Computed values

Formula; System; Functional; Remark; Result
TiN(111) with a full O overlayer on the next-layer N sites, a third of it H-terminated, carrying O-MoOCl3* from MoOCl4 + O-H* → O-MoOCl3* + HCl; reaction MoOCl3* + H2 → MoHCl3(OH)*, supercell area of 0.93 nm²; RPBE//r2SCAN+rVV10; "not checked against measurements; other bonds change too; the precursor's own reaction is doubtful"; "activation barrier from the adsorbed state 1.54 eV; transition-state energy referenced to the reactants at infinite separation 1.58 eV; reaction energy with the products still adsorbed and the surface annealed, referenced to the separated reactants 0.47 eV"
amorphous SiO2 with 4.1 OH per nm²; "reaction C8H11O2Si* + H2O → C8H12O3Si + H* at a full inhibitor layer of trimethoxy(phenyl)silane (bound by SiPh(OMe)3 + H* → SiC8H11O2* + CH4O; 2.1 per nm²), 1.45 nm² cell"; r2SCAN+rVV10; "this method missed its lab check on layers' densities and losses; a higher saddle may lie on the way; one patch of a glass that a learned potential made; the slab has a lower form"; "activation barrier from the adsorbed state 1.67 eV; transition-state energy referenced to the reactants at infinite separation 0.91 eV"
hydroxylated m-HfO2(-111) (2.3 terminal OH/nm², 2.3 bridging OH/nm²); reaction Mo(CO)6 → MoC6O6* (in which the surface's O-H bond parts), supercell area of 1.31 nm²; HSE06-D3(BJ)//r2SCAN+rVV10; r2SCAN+rVV10 missed its lab check on barriers; "activation barrier from the adsorbed state 0.68 eV; transition-state energy referenced to the reactants at infinite separation -0.30 eV"
bare (0001) face of ruthenium; "reaction C11H19O2* + H2O → Hthd + OH* at a full inhibitor layer of 2,2,6,6-tetramethyl-3,5-heptanedione (enol) (bound by Hthd → C11H19O2* + ½ H2; 1.9 per nm²), supercell area of 1.57 nm²"; RPBE//r2SCAN+rVV10; "r2SCAN+rVV10 missed its lab check on layers' densities and losses; the reference surface relaxed to a lower form"; "activation barrier from the adsorbed state 0.52 eV; transition-state energy referenced to the reactants at infinite separation 0.11 eV; energy change of reaction from isolated reactants to adsorbed products 0.06 eV; reaction energy from the separated reactants to the separated products -3.16 eV; desorption energy of the gaseous by-product -3.22 eV"
Si(110) slab with one H adsorbed on each Si atom of the top layer; reaction Ru(tmm)(CO)3 → Ru(tmm)(CO)2* + CO (Ru(tmm)(CO)3 = tricarbonyl(trimethylenemethane)ruthenium), supercell area of 1.25 nm²; rev-vdW-DF2//r2SCAN+rVV10; r2SCAN+rVV10 missed its lab check on barriers; "activation barrier from the adsorbed state 1.78 eV; transition-state energy referenced to the reactants at infinite separation 1.43 eV"
Si0.5Ge0.5(100):OH,H with OH on Si and H on Ge in each dimer, alternating sides along the row; reaction Ru(tmm)(CO)3 → Ru(tmm)(CO)2* + CO (Ru(tmm)(CO)3 = tricarbonyl(trimethylenemethane)ruthenium), supercell area of 1.22 nm²; optB88-vdW//r2SCAN+rVV10; "r2SCAN+rVV10 missed its lab check on barriers; one random arrangement of the alloy"; "activation barrier from the adsorbed state 1.60 eV; transition-state energy referenced to the reactants at infinite separation 0.87 eV"
a-WO3 surface (4.1 OH nm⁻²) representing the native oxide of tungsten; reaction Mo(cht)(CO)3 → Mo(cht)(CO)2* + CO (Mo(cht)(CO)3 = tricarbonyl(cycloheptatriene)molybdenum), supercell area of 1.46 nm²; optB88-vdW//r2SCAN+rVV10; "r2SCAN+rVV10 missed its lab check on barriers; a structure isn't fully relaxed; one patch of a glass that a learned potential made; the path was followed in a higher electronic state"; "activation barrier from the adsorbed state 1.66 eV; transition-state energy referenced to the reactants at infinite separation 0.61 eV"
distorted bare cubic TaN(100) surface; "reaction BuSH → SBu* + H* (by S-H scission, on the surface's metal atoms; BuSH = butanethiol), supercell area of 1.54 nm²"; r2SCAN+rVV10; "this method missed its lab check on barriers; a structure isn't fully relaxed; the ideal slab's distortion is peculiar to this cell"; "activation barrier from the adsorbed state 0.18 eV; transition-state energy referenced to the reactants at infinite separation -1.20 eV"
hydroxylated m-ZrO2(-111) with 4.5 bridging OH/nm²; reaction Ru(acac)2(CO)2 → Ru(acac)2(CO)* + CO (Ru(acac)2(CO)2 = bis(acetylacetonato)dicarbonylruthenium), supercell area of 1.33 nm²; optB88-vdW//r2SCAN+rVV10; "r2SCAN+rVV10 missed its lab check on barriers; crowded by its periodic images; includes a rearrangement of the surface; the adsorbed molecule has a nearly broken bond"; activation barrier from the adsorbed state 2.65 eV
bare Pt(111); "reaction C4H9S* + H2O → BuSH + OH* at a full inhibitor layer of butanethiol (bound by BuSH → C4H9S* + ½ H2; 5.4 per nm²), 1.67 nm² cell"; r2SCAN+rVV10; "this method missed its lab check on layers' densities and losses; the reference surface relaxed to a lower form"; "activation barrier from the adsorbed state 1.92 eV; transition-state energy referenced to the reactants at infinite separation 1.63 eV; energy change of reaction from isolated reactants to adsorbed products 1.55 eV; reaction energy from the separated reactants to the separated products 2.02 eV; desorption energy of the gaseous by-product 0.47 eV"
bare (110) face of copper; reaction Ru(tmm)(CO)3 → Ru(tmm)(CO)2* + CO* (Ru(tmm)(CO)3 = tricarbonyl(trimethylenemethane)ruthenium), supercell area of 1.08 nm²; optB88-vdW//r2SCAN+rVV10; "r2SCAN+rVV10 missed its lab check on barriers; a higher saddle may lie on the way; the adsorbed molecule has a nearly broken bond"; activation barrier from the adsorbed state 0.84 eV
amorphous Si3N4 with 4.3 NH2 and 4.3 NH per nm²; "reaction C4H11O3Si* + H2O → Si(nBu)(OH)3 + OH* at a full inhibitor layer of butyltrihydroxysilane (bound by Si(nBu)(OH)3 + NH2* → SiC4H11O3* + NH3; 3.4 per nm²), 1.16 nm² cell"; ωB97M-V//r2SCAN+rVV10; "r2SCAN+rVV10 missed its lab check on layers' densities and losses; its edge-sharing tetrahedra may be unusually reactive; one patch of a glass that a learned potential made; the slab has a lower form"; "activation barrier from the adsorbed state 1.69 eV; transition-state energy referenced to the reactants at infinite separation 1.24 eV; energy change of reaction from isolated reactants to adsorbed products 0.04 eV; reaction energy from the separated reactants to the separated products 1.34 eV; desorption energy of the gaseous by-product 1.30 eV"
hydroxylated wurtzite ZnO(0001) (5.6 bridging OH/nm²); reaction Mo(CO)6 → MoC6O6* (in which the surface's O-H bond parts), supercell area of 1.08 nm²; ωB97M-V//r2SCAN+rVV10; "r2SCAN+rVV10 missed its lab check on barriers; the polar slab has an unscreened field"; "activation barrier from the adsorbed state 0.49 eV; transition-state energy referenced to the reactants at infinite separation -0.10 eV"
a-TiO2/O-MoO2(acac)* with 4.1 OH nm⁻², formed via O-H* + MoO2(acac)2 → O-MoO2(acac)* + Hacac; reaction MoO2(acac)* + H2 → MoHO2* + Hacac, supercell area of 1.46 nm²; ωB97M-V//r2SCAN+rVV10; "not checked against measurements; a higher saddle may lie on the way; one patch of a glass that a learned potential made; the precursor's own reaction is doubtful"; "activation barrier from the adsorbed state 1.75 eV; transition-state energy referenced to the reactants at infinite separation 1.61 eV"
bare Mo(110); reaction CoCp2 → Co(C5H5)* + C5H5* (CoCp2 = bis(cyclopentadienyl)cobalt), 1.12 nm² cell; rev-vdW-DF2//r2SCAN+rVV10; "r2SCAN+rVV10 missed its lab check on barriers; crowded by its periodic images; from a constrained structure, not a true saddle; the adsorbed molecule has a nearly broken bond"; activation barrier from the adsorbed state 1.38 eV
amorphous Al2O3 with 7.2 OH per 100 Å² of surface; "reaction C10H23OSi* + H2 → C10H24OSi + H* at a full inhibitor layer of (dimethylamino)dimethyl(octyl)silane (bound by SiMe2(nOct)(NMe2) + H* → SiC10H23* + C2H7N; 2.7 per nm²), supercell area of 1.11 nm²"; optB88-vdW//r2SCAN+rVV10; "r2SCAN+rVV10 missed its lab check on layers' densities and losses; crowded by its periodic images; includes a surface proton's move; one patch of a glass that a learned potential made; the slab has a lower form"; activation barrier from the adsorbed state 1.87 eV